Simulation summary

## Ba2Pd6GaP in R-3m
r2SCAN results
absorption of a small sphere in water (400 to 700 nm): 18 μm²/μm³
absorption of a small sphere in water (700 to 1350 nm): 5.5 μm²/μm³

## NaMoF<sub>4</sub> in P2<sub>1</sub>/c
r²SCAN+U results
largest spin moment within a sphere: 1.68 μB
best other order less best altermagnet: -0.9 meV per magnetic atom